r²SCAN predicts that InAlO3 (P63/mmc) has an electron effective mass of 0.29 m_e.
LDA+U gives CO4Si (P2_1) an electron effective mass of 0.59 m_e.
PBEsol predicts that Mg2ZnCdO4 (P-4m2) has an electron effective mass of 0.24 m_e.
PBEsol predicts that BeSTeZn (Cm) ((001) biaxial strain, ε = -0.8%) has an electron effective mass of 0.36 m_e.
TPSS gives CdMgO4Zn2 (P3m1) (uniaxial strain ∥ [11-20]: +2.25%) an electron effective mass of 0.16 m_e.
r²SCAN gives GeO6SnZn2 (R3) ((0001) biaxial strain, ε = +0.75%) an electron effective mass of 0.21 m_e.
RPBE gives Sn2HfZrO6 (P4/mmm) (remark: doubtful) an electron effective mass of 0.26 m_e.
PBEsol predicts that wurtzite CdTe (P63mc) has an electron effective mass of 0.06 m_e. Experimentally, CdTe (zincblende, F-43m) has an electron mass of 0.11 m_e (300 K).
r²SCAN gives a 2D slab of Bi2InSbTe6 an electron effective mass of 0.27 m_e.
LDA predicts that rubidium fluorosulfite (RbSO2F) (P2_1/m) ((001) biaxial strain, ε = -1%) (remark: doubtful: the result may have an error that comes from the set-up or the analysis) has an electron effective mass of 1.59 m_e.
PBEsol gives a 2D slab of GeSe6Sn2 an electron effective mass of 0.29 m_e.
PBEsol gives Al2PbS4 (Cccm) ((001) biaxial strain, ε = +2%) an electron effective mass of 0.54 m_e.
PBEsol predicts that Br3Cl3Cs2Sn2 (P4mm) ((110) biaxial strain, ε = +0.8%) has an electron effective mass of 0.41 m_e.
r²SCAN gives Ca2O8P2Sr (R-3m) (uniaxial strain ∥ [0001]: +2.4%) an electron effective mass of 1.55 m_e.
LDA predicts that O6ScSn2Ta (Pmm2) has an electron effective mass of 0.32 m_e.
PBE gives CsPbI3 (P4/mbm) (+2% biaxial strain in the (001) plane) an electron effective mass of 0.20 m_e.
GLLB-SC predicts that SnHfO2S (P4/mmm) (at 2 GPa) has an electron effective mass of 0.16 m_e.
rSCAN predicts that Al2LaLuO6 (P4/mmm) (at 3 gigapascals) has an electron effective mass of 0.53 m_e.
LDA gives BGaIn4P6 (Cm) (remark: doubtful) an electron effective mass of 0.14 m_e.
r2SCAN+rVV10 predicts that hexagonal boron nitride (at 3 gigapascals) has an electron effective mass of 0.46 m_e.
GLLB-SC gives ordered Si0.5Ge0.5 (I-4m2) ((001) biaxial strain, ε = -1.6%) an electron effective mass of 0.27 m_e.
PBEsol gives BrClK2O6 (R3m) (uniaxial [1-100] strain of +3.6%, laterally clamped) an electron effective mass of 1.05 m_e.
rev-vdW-DF2 gives zirconium disulphide (ZrS2) (Pca2_1) (uniaxial strain ∥ [100]: -0.75%) an electron effective mass of 0.87 m_e.
PBE gives BePbSSe (R3m) (remark: doubtful: it relaxed to a cell whose proportions differ from the given one's by over 8%) an electron effective mass of 0.61 m_e.